Within r²SCAN+D4, NH$_{4}$Se$_{2}$Cl$_{3}$ (space group No. 2) (species: HCl, start: crystal) (remark: the crystal is unstable) is found to have a HCl removal energy averaged over the entire HCl content of 0.56 eV per molecule.